Calculated properties

| Formula | Case | Method | Remark | ⁷¹Ga QCC (C_Q) [MHz] |
|---|---|---|---|---|
| amorphous InGaZnO4 cooled from the melt at 3 K/ps | Ga atom (bonded to 4 O at 1.81 to 1.90 Å), pristine, quenched model 3 | r²SCAN with semicore states | such values missed their lab check; a learned potential made the glass | 17.8 |